First-principles data

With PBEsol, we obtain for HfV2P (space group Cmcm) a lowest optical phonon frequency at Γ (imaginary shown as negative) of 106.7 cm⁻¹.